DFT results

r2SCAN+rVV10 gives monoclinic Hf0.5Zr0.5O2 (P21/c) alloyed with Si at 6.25% of the metal sites (Hf15Zr15Si2O64 SQS supercell, one configuration, matched to the polar phase's (111) plane at -3% biaxial strain, own lowest-energy orientation) (remark: the monoclinic phase is strongly distorted) a mean Born effective charge of Si of 4.14 e, a mean Born effective charge of Hf of 5.17 e, a mean Born effective charge of Zr of 5.25 e and a mean Born effective charge of O of -2.57 e.
transition-state theory on optB88-vdW//r2SCAN+rVV10 predicts that MoCl5 adsorbed on a full inhibitor layer of 1,2-ethanedithiol (bound by ethanedithiol + NH2* → C2H5S2* + NH3; 3.4 per nm²), less one molecule per cell, on amorphous Si3N4 surface with 4.3 NH2 nm⁻² and 4.3 NH nm⁻² (supercell area 1.16 nm², p_gas = 10 Pa) (remark: not checked against measurements; one patch of a glass that a learned potential made; the reference layer relaxed to a lower form; the slab has a lower form; with estimated vibrations) has a log10 of the equilibrium fractional coverage by the intact molecule, ignoring reactions (400 °C) of -3.3.
rev-vdW-DF2 predicts that Mg_Sn in free-standing monolayer 1T-SnSe2 (remark: a lower bound, as the guest's own compounds aren't counted; not checked against measurements) has a formation energy when neutral (Sn-rich, with Mg from hcp Mg) of -0.44 eV and a formation energy when neutral (Se-rich, with Mg from hcp Mg) of -1.25 eV.
r2SCAN on r2SCAN+rVV10 geometries gives the reaction Si-CH3 + HF → Si-F + CH4 of one molecule with one Si-CH3 bond in carbon-doped oxide (SiCOH) with one CH3 per Si (amorphous Si22C22O33H66 model) (scission of one 1.86 Å bond chosen for its low-lying transition state, with 2 O and 2 C around the attacked silicon and 3 H and 1 Si around the leaving carbon, whose other bonds lie 110°, 111° and 112° from it) (remark: not checked against measurements; the glass is a bond-switching model) an energy of the molecule beside the bond before it reacts (relative to the free gas and the empty glass) of -0.41 eV.
CCSD(T)//ωB97X-D3(BJ) predicts that gaseous SnMe2(OH)2 (name: dihydroxodimethyltin) (remark: not checked against measurements) has a vertical ionization energy of 10.34 eV, an adiabatic ionization energy of 9.75 eV, an adiabatic electron affinity of 0.00 eV and an anion vertical detachment energy of 1.56 eV.
harmonic transition-state theory on RPBE//rev-vdW-DF2 predicts that the reaction cyclo[CH2CHCHCHCHCH]* → C6H6* + H* on Si-terminated Mo5Si3(110) has a log10 of the forward rate constant in s⁻¹ (200 °C) of 6.1, a log10 of the forward rate constant in s⁻¹ (300 °C) of 7.4, a log10 of the forward rate constant in s⁻¹ (400 °C) of 8.3 and a log10 of the backward rate constant in s⁻¹ (300 °C, per site at unit coverages) of 5.5.
DD-r2SCAN gives interstitial Ru in α-Al2O3 (space group R-3c) (in its lowest form at each charge) (remark: not checked against measurements) a relaxation volume (charge +3, Fermi level at the valence band top) of 18.6 Å³ and a relaxation volume (charge +3, Fermi level at the conduction band bottom) of 42.7 Å³.
DD-PBE0 predicts that interstitial fluorine in amorphous indium gallium zinc oxide (In:Ga:Zn = 3:2:1) (site occupied as fluoride at defect charge -1, F bound 1.91 Å from Ga and 2.49 Å from In, electron chemical potential at the CBM, ½F2 reference state) (remark: a learned potential made the glass; not checked against measurements; one site in one model) has a formation energy (charge -1) of -3.73 eV.
RPBE gives an isolated Co adatom on Co(0001) biaxially stretched by 3% a distance to the nearest Co atom (at the easiest hop's saddle) of 2.24 Å, a height above the clean surface's outermost atom (at the easiest hop's saddle) of 1.70 Å, a Bader charge (at the easiest hop's saddle) of 0.02 e and a magnitude of its Hirshfeld spin moment (at the easiest hop's saddle) of 2.18 μB.
DFT (LDA) gives Pca2_1 HfO2:(Al,Ce) with 6.25% Al and 3.12% Ce on the cation sublattice and 1.56% charge-compensating V_O on the O sublattice (fully relaxed (zero stress), one Hf29Al2CeO63 SQS realization, single ferroelectric domain, Voigt axes 1 ∥ long lattice vector and 3 ∥ P counted from fluorite) (remark: not checked against measurements) an elastic constant C11 of 377 GPa, an elastic constant C22 of 397 GPa, an elastic constant C33 of 383 GPa, an elastic constant C23 of 136 GPa, an elastic constant C13 of 127 GPa and an elastic constant C12 of 157 GPa.
ωB97M-V//ωB97X-D3(BJ) predicts that the gas-phase dissociative ionization e⁻ + BCl2(NMe2) → BCl(NMe2)⁺ + Cl + 2 e⁻ (remark: not checked against measurements) has a thermochemical threshold energy at 0 K of 11.52 eV.
HSE06 ΔSCF on r2SCAN geometries predicts that a metal with a share of the trapped electrons at interstitial H (charge -1; with two electrons trapped on metals) in amorphous In-Ga-Zn-O (In:Ga:Zn = 2:1:2) (remark: not checked against measurements; a learned potential made the glass; some sites may ionize in a larger cell; most sites include a lasting rearrangement of the glass; most sites are probably less stable than at charge +1) has a scatter (1σ) of the core-level Zn 2p binding-energy shift (over 9 sites where that is Zn) of 0.44 eV.